First-principles data

According to PBEsol+DMFT, Ta2CrFeRu2 (C2/m, no. 12) (under uniaxial strain of +3% in the [100] direction) has a largest persistent d-electron local moment in the paramagnet of 0.990 μB, a largest instantaneous d-shell magnetic moment of 2.094 μB and a m*/m_band of 1.565.

According to PBEsol+DMFT, Zr2CrMnCo2 (Cmcm, no. 63) ((100) plane strained biaxially by -1.5%) has a largest persistent d-electron local moment in the paramagnet of 0.966 μB, a largest instantaneous d-shell magnetic moment of 2.208 μB and a m*/m_band of 1.596.